DFT results

Compound & Space group & Theory & Incompressibility [GPa] \\
\hline
ordered InP$_{0.25}$As$_{0.25}$Sb$_{0.5}$ & R3m & GAM & 36 \\
Ba$_2$YAuO$_6$ & Fm$\bar{3}$m & optPBE-vdW & 127 \\
Sr2Zn2OSe2F2 & I4/mmm & SevenNet-l3i5 (machine-learned potential) & 65 \\
InGa$_5$P$_3$As$_3$ & P3m1 & PET-MAD-S 1.6 (machine-learned potential) & 68 \\
Cd$_3$HgZn$_2$Te$_5$Se & Cm & DFT-PBEsol & 45 \\
Be$_4$Se$_3$O & P$\bar{4}$3m & AM05 & 95 \\
Na2CdSiSe4 & I-42m & DFT-PBEsol & 30 \\
Ir$_4$CuPd$_5$ & P2/m & DFT-PBEsol & 260 \\
La2InTe & Cmcm & PET-MAD-S 1.6 (machine-learned potential) & 61 \\
KAlSnO$_4$ & I$\bar{4}$ & DFT-PBEsol & 35 \\
GeSi5 & Cmc21 & PET-OMAD-S (machine-learned potential) & 75 \\
Cd$_2$AgGaTe$_4$ & I$\bar{4}$2m & PET-OMAD-S (machine-learned potential) & 44 \\
YRuZnSi$_2$ & I$\bar{4}$m2 & DFT-PBEsol & 139 \\
Ba$_2$GeO$_4$ & Fddd & rigid-ion Morse (force field) & 53 \\
IrCuAl$_4$ & P4/mcc & DFT-PBEsol & 115 \\
Hf$_6$W$_3$Pd$_2$Au & Cmmm & PET-MAD-S 1.6 (machine-learned potential) & 144 \\